- zinc-blende indium monophosphide (space group F-43m, #216), complex of a beryllium-on-indium substitution and a selenium-on-phosphorus substitution, ground-state configuration in each charge state: HSE06 hybrid DFT Ω_rel at q = 0 -17.6 Å^3, rate of change of formation energy with (001) in-plane biaxial tensile strain at charge 0 71 meV/%, strain derivative of the defect formation energy for uniaxial stress along [110] (tensile strain positive), charge state 0, minimum over defect orientations 30 meV/%, rate of change of the formation energy with uniaxial-stress tensile strain along [110], q = 0, highest value over orientations 40 meV/%
- hexagonal La2O3 (space group P-3m1), interstitial Pd, in the lowest form on its migration path: HSE06 hybrid DFT (remark: a rival form or path lies close; not checked against measurements) defect relaxation volume in charge state +2 at E_F = E_VBM 21.9 Å^3, ΔV_rel (q = +2, E_F = E_C) 23.5 Å^3
- wurtzite gallium mononitride, complex of a cadmium-on-gallium substitution and a cadmium-on-gallium substitution, ground-state configuration in each charge state: HSE06 hybrid DFT (remark: not checked against measurements) defect relaxation volume in charge state -1 at E_F = E_VBM 16.9 Å^3, ΔV_rel (q = -1, E_F = E_C) 10.8 Å^3, rate of change of the formation energy with equibiaxial tensile strain in (001), charge -1, Fermi level at the top of the valence band -337 meV/%, dE_f/dε for uniaxial stress ∥ [100] (ε > 0 in tension, q = -1, E_F = E_VBM, min. over orientations) -122 meV/%, max. dE_f/dε over orientations (uniaxial stress ∥ [100], tensile ε > 0, q = -1, E_F = E_VBM) -111 meV/%
- cobalt metal (Co) (space group P6_3/mmc, #194), F bound to a monovacancy, ferromagnetic state, F–Co coordination number 9: RPBE (remark: rough, from a coarse k-mesh) relaxation volume 2.8 Å^3
- Au (space group Fm-3m), Zr on Au's site at the coherent twin boundary on (111): r²SCAN (VASP) relaxation volume at a bulk-like site far from the fault plane 3.6 Å^3
- w-aluminium nitride, complex of a magnesium-on-aluminum substitution and a titanium-on-aluminum substitution, ground-state configuration in each charge state: DD-r²SCAN (remark: not checked against measurements) Ω_rel at q = 0 7.2 Å^3, rate of change of formation energy with (001) in-plane biaxial tensile strain at charge 0 -202 meV/%, strain coefficient of the formation energy for uniaxial stress along [100], tension positive, charge state q = 0 -72 meV/%
- monoclinic HfO2 (space group P21/c), Ba on Hf's site next to Sn on Hf's site, in its lowest form at each charge: DD-r²SCAN (remark: not checked against measurements) defect relaxation volume in charge state -2 at E_F = E_VBM 22.4 Å^3, ΔV_rel (q = -2, E_F = E_C) 19.9 Å^3, rate of change of the formation energy with equibiaxial tensile strain in (001), charge -2, Fermi level at the top of the valence band -395 meV/%, strain sensitivity of the charged-state formation energy at the VBM, q = -2, uniaxial tensile stress along [100], signed per unit tensile strain -218 meV/%
- c-elemental silicon, complex of a substitutional gallium impurity and iron at an interstitial site, ground-state configuration in each charge state: r2SCAN meta-GGA Ω_rel at q = 0 5.6 Å^3, rate of change of formation energy with (001) in-plane biaxial tensile strain at charge 0 -43 meV/%, strain derivative of the defect formation energy for uniaxial stress along [110] (tensile strain positive), charge state 0, minimum over defect orientations -25 meV/%, rate of change of the formation energy with uniaxial-stress tensile strain along [110], q = 0, highest value over orientations -16 meV/%
- molybdenum mononitride (MoN) (space group Pnma, #62), fluorine at an interstitial site, preferred site, F with 3 Mo and 4 N as neighbors, host N displaced from regular lattice positions: r2SCAN meta-GGA (remark: rough, from a coarse k-mesh) relaxation volume 14.2 Å^3
- alpha-quartz silicon(IV) oxide (space group P3_221, #154), complex of a carbon-on-oxygen substitution and a carbon-on-silicon substitution, ground-state configuration in each charge state: HSE06 hybrid DFT (remark: not checked against measurements) defect relaxation volume in charge state +1 at E_F = E_VBM -31.2 Å^3, ΔV_rel (q = +1, E_F = E_C) -14.4 Å^3
- cubic yttrium(III) oxide, complex of a silicon-on-yttrium substitution and a zirconium-on-yttrium substitution, ground-state configuration in each charge state: DD-r²SCAN (remark: not checked against measurements) Ω_rel at q = 0 -9.6 Å^3, lower bound over defect orientations of the formation energy change per unit tensile biaxial strain in the (001) plane, defect charge 0 23 meV/%, biaxial strain coefficient of the defect formation energy ((001) plane, tensile positive), highest value over all orientations, charge state 0 140 meV/%, strain derivative of the defect formation energy for uniaxial stress along [110] (tensile strain positive), charge state 0, minimum over defect orientations -45 meV/%, rate of change of the formation energy with uniaxial-stress tensile strain along [110], q = 0, highest value over orientations 136 meV/%
- theta-Al2O3 (space group C2/m), interstitial Si, in the lowest form on its migration path: HSE06 hybrid DFT (remark: not checked against measurements) Ω_rel at q = 0 19.1 Å^3
- CuAu-I ordered In0.5Ga0.5As (space group P-4m2, #115), tellurium-on-arsenic substitution, atomically ordered alloy, global-minimum geometry for each charge state q: r2SCAN meta-GGA (remark: not checked against measurements) defect relaxation volume in charge state +1 at E_F = E_VBM 15.4 Å^3, ΔV_rel (q = +1, E_F = E_C) 30.8 Å^3, rate of change of the formation energy with equibiaxial tensile strain in (001), charge +1, Fermi level at the top of the valence band -98 meV/%, minimum strain derivative of the defect formation energy over orientations, uniaxial tension along [100] of the tetragonal cell, charge state +1, Fermi level at the VBM -57 meV/%, strain coefficient of the formation energy (tension positive) for uniaxial loading along [100] of the tetragonal cell with free lateral relaxation, most positive over orientations, charge +1, Fermi level at E_V -40 meV/%
- wolfram (W) (space group Im-3m, #229), Ar bound to a monovacancy, Ar at a site neighboring 14 W: r2SCAN meta-GGA (remark: rough, from a coarse k-mesh) relaxation volume 1.6 Å^3
- carbon (C) (space group Fd-3m, #227), complex of a substitutional oxygen impurity and a substitutional tin impurity, ground-state configuration in each charge state: HSE06 hybrid DFT defect relaxation volume in charge state -1 at E_F = E_VBM 19.1 Å^3, ΔV_rel (q = -1, E_F = E_C) 18.3 Å^3, lowest (most negative or least positive) strain derivative of the formation energy among defect orientations, (001) biaxial tension, charge state -1, Fermi level at the valence band maximum -1070 meV/%, upper bound over defect orientations of the formation energy change per unit tensile biaxial strain in the (001) plane, charge -1, Fermi level at VBM -850 meV/%, dE_f/dε for uniaxial stress ∥ [110] (ε > 0 in tension, q = -1, E_F = E_VBM, min. over orientations) -705 meV/%, max. dE_f/dε over orientations (uniaxial stress ∥ [110], tensile ε > 0, q = -1, E_F = E_VBM) -186 meV/%
- 4H-carborundum (space group P6_3mc, #186), complex of a carbon-on-silicon antisite and a carbon-on-silicon antisite, ground-state configuration in each charge state: r2SCAN meta-GGA (remark: not checked against measurements) defect relaxation volume in charge state +1 at E_F = E_VBM -15.3 Å^3, ΔV_rel (q = +1, E_F = E_C) -14.9 Å^3, rate of change of the formation energy with equibiaxial tensile strain in (001), charge +1, Fermi level at the top of the valence band 309 meV/%, dE_f/dε for uniaxial stress ∥ [100] (ε > 0 in tension, q = +1, E_F = E_VBM, min. over orientations) 61 meV/%, max. dE_f/dε over orientations (uniaxial stress ∥ [100], tensile ε > 0, q = +1, E_F = E_VBM) 202 meV/%